Computed values

Compound; System; Method; Remark; d_SAM (top uncoated-surface atom to top adsorbate atom, excl. H) [Å]
clean Cu(111); ordered monolayer of the phosphonic acid C6H7O3P (R-PO(OH)2 → RPO3* + H2, R = phenyl), 4.55 molecules per nm², 2 per cell; rev-vdW-DF2; this kind of calculation missed its lab check; 6.9